According to HSE06, Au3Zn [P-6m2] has a calculated band gap of 0.00 eV.
At the r2SCAN level, Au3Sb [I4/mmm] shows a density of states within about 0.2 eV of the Fermi level of 0.363 states/eV per atom, a mean Fermi velocity of 8.417 10⁵ m/s, a Drude plasma energy (mean over directions) of 6.298 eV, a Drude plasma energy (in the basal plane) of 6.306 eV, a Drude plasma energy (along c) of 6.281 eV and a resistivity times mean free path, ρλ (mean over directions) of 11.68 10⁻¹⁶ Ω m².
At the HISS level, Ba2Cu2HfSeS4 [C2/m] shows a calculated band gap of 1.21 eV.
At the r2SCAN level, Nb3Ru6In2Ga [Immm] shows a density of states within about 0.4 eV of the Fermi level of 0.191 states/eV per atom, a highest zone-centre vibration of the computed cell of 242.2 cm⁻¹ and an energy of mixing from NbRu2Ga and NbRu2In in the Fm-3m structure of 7.597 meV/atom.
According to HSE06, CdZnAl3InO8 [Cm] has a volume of 10.9 Å³ per atom.
According to PET-OMat-S (machine-learned potential), HgAl4As4Se [R3m] has an elastic constant C44 of 29.86 GPa, a Poisson's ratio (Hill average) of 0.267, a longitudinal speed of sound in a polycrystal of 4.807 km/s, a transverse speed of sound in a polycrystal of 2.709 km/s and an elastic Debye temperature of 308.1 K.
At the r2SCAN level, LaAg2Al2 [I4/mmm] ((110) in-plane biaxial strain of -0.75%) (remark: without LO-TO splitting) shows a top optical phonon of 343 cm⁻¹.
According to LAK, RbNa2Sc3Se6 [Cm] (remark: doubtful: it includes the strain energy of another functional's geometry) has an energy of formation of -1.72 eV per atom.
According to HSE06, W3Mo3Pt2 [P-4m2] has a volume of 15.3 Å³ per atom.
At the HSE06 level, ScIr2AgB2 [Cmmm] shows a density of states within about 0.2 eV of the Fermi level of 0.311 states/eV per atom.
According to PBEsol, NbCu2 [I4/mmm] (remark: doubtful) has a mean Fermi velocity of 5.145 10⁵ m/s.
At the PBEsol level, Ga4Al2BAs7 [R3m] shows a shear modulus (Hill average) of 43.39 GPa, a Young's modulus (Hill average) of 109.1 GPa, an elastic constant C11 of 134.5 GPa, an elastic constant C12 of 46.93 GPa, an elastic constant C13 of 37.70 GPa and an elastic constant C33 of 160.3 GPa.
At the PBEsol level, PtSi [P4/nmm] shows a lowest optical phonon at the zone centre (negative if imaginary) of 99.28 cm⁻¹.
According to MACE-MPA-0 (machine-learned potential), CdZn3O4 [P-4m2] ([001] axis strained by +1%, remaining dimensions unchanged) has an energy relative to the unstrained cell of 0.583 meV/atom and a uniaxial stress, positive in tension of 1.388 GPa.
At the optB86b-vdW level, TiSn3S8 [R-3m] (remark: doubtful: it includes the strain energy of another functional's geometry) shows an energy of formation of -0.73 eV per atom.
At the r2SCAN level, Cu2TlAlSe4 [I-4] shows a volume of 23.6 Å³ per atom.